Computed values

formula, symmetry, case, theory, remark, result
Ba2NbSnO6, P4/mmm, "+1.5% biaxial strain in the (001) plane, other dimensions held", DFT (PBE), doubtful, strain energy 6.008 meV atom⁻¹
Al3Sn intermetallic, "P6_3/mmc, No. 194", -, DFT-LDA, -, E_f 0.13 eV per atom
Ge3Si3N8, Imm2, -, DFT-LDA, -, volume per atom 8.9 Å^3/atom
InCu2, P6/mmm, -, DFT (PBE), -, volume per atom 15.6 Å^3/atom